{"compound": "B for Si in the film (site 2, with 4 Ti and 4 Si as neighbours) at a contact of amorphous Ti0.50Si0.50 on Si, sample 3", "method": "r2SCAN (our DFT code, unrelaxed, k points: 4)", "energy of segregation from the bulk [eV]": -0.92, "change in electron barrier height (ΔΦ_B,n) [eV]": 0.02}
{"compound": "O adlayer on a monolayer Ni film on Cu(111) under an imposed strain of -1%", "method": "RPA (GPAW, k points: 16)", "oxygen adsorption energy (θ = 1/4 ML) [eV]": -2.16}
{"compound": "Σ7(123) grain boundary in Mo with O at interstitial sites 1 and 3", "method": "DFT-r2SCAN", "excess volume per unit grain boundary area [angstrom]": 0.769, "specific grain boundary resistance [fΩ m²]": 1.409}
{"compound": "oxygen on a monolayer of Pt on Pt on Pd(111)", "method": "RPA (VASP, free layers: 2, layers: 4)", "oxygen adsorption energy (θ = 1/4 ML) [eV]": -1.05}
{"compound": "C-doped Cu Σ9(221) grain boundary (interstitial site 3)", "method": "r2SCAN (VASP, on a learned potential's structure, cutoff ev: 450, mesh ang: 32)", "mean segregation energy ΔE_seg per point defect [eV]": -0.36}
{"compound": "substitutional B on Ge site 5 in plane 1 of the Si0.5Ge0.5/amorphous Ti0.50(Si,Ge)0.50 interface (4 Ti and 2 Ge neighbors, wide sample 9)", "method": "HSE06 with spin–orbit coupling", "energy of segregation from the bulk [eV]": 0.23, "change in electron barrier height (ΔΦ_B,n) [eV]": 0.083}
{"compound": "C hopping along NH(for O)-Si⁴⁺-O at a Si(001)/SiO2 interface, model A (around 30: Si-O-Si 161° and 154°)", "method": "HSE06 (CP2K, on relaxed structures)", "net energy change on hopping [eV]": 1.76}
{"compound": "In for Si in the film (site 1, with 2 Mo and 2 Si as neighbours) at a contact of amorphous Mo0.33Si0.67 on Si, sample 3", "method": "HSE06 with spin–orbit coupling", "energy of segregation from the bulk [eV]": -2.23, "change in electron barrier height (ΔΦ_B,n) [eV]": -0.273}
{"compound": "Σ13(510) molybdenum grain boundary with sulfur replacing the host atom at the large-volume site", "method": "r2SCAN (our DFT code, on a learned potential's structure, mesh ang: 32)", "mean segregation energy ΔE_seg per point defect [eV]": -0.93}
{"compound": "O/Ru(1 ML)/Pt(111) (30 L O2 dosed at 200 K)", "method": "kinetic Monte Carlo on the mean of r2SCAN and BEEF-vdW", "O adatom coverage [ML]": 0.89}
{"compound": "a Σ3(112) grain boundary in W with F in hole 1 and Si in hole 3 and S for its tight atom, in a 3-fold cell", "method": "r2SCAN (our DFT code, on a learned potential's structure, mesh ang: 24, spin orbit: True)", "mean segregation energy ΔE_seg per point defect [eV]": -0.35}
{"compound": "Σ11(332) Cu GB with S inserted interstitially at position 3", "method": "DFT-r2SCAN", "excess volume per unit grain boundary area [angstrom]": 0.660, "specific grain boundary resistance [fΩ m²]": 0.477}
{"compound": "Si(0)-Si(III)-O hop of H at the interface of (110) silicon with SiO2 (structural model H, entry 52, 2.31 Å Si-Si bond, 146° Si-O-Si angle, strain +1.0%, system charge +1)", "method": "r2SCAN (VASP, on a learned potential's structure, mesh: 2)", "net energy change on hopping [eV]": 0.330}
{"compound": "O/Os(0001) at -2% strain", "method": "the mean of r2SCAN and BEEF-vdW", "oxygen adsorption energy (θ = 1/4 ML) [eV]": -2.40, "incremental adsorption energy of O from 1/4 to 1/2 ML coverage [eV]": -1.99, "energy of surface–subsurface layer interchange in the presence of chemisorbed O [eV atom⁻¹]": 0.00}
{"compound": "atomic oxygen on the Mo monolayer supported on Au(111)", "method": "RPA (GPAW)", "oxygen adsorption energy (θ = 1/4 ML) [eV]": -4.71, "incremental adsorption energy of O from 1/4 to 1/2 ML coverage [eV]": -4.55}
{"compound": "arsenic atom moving along Si(II)-NH-Si(IV), where NH takes the place of O, at a rough interface between (001)-oriented silicon and SiO2 (across no. 6, Si-O-Si angle of 132 degrees)", "method": "HSE06 (VASP, on a learned potential's structure, mesh: 2)", "diffusion barrier [eV]": 1.78}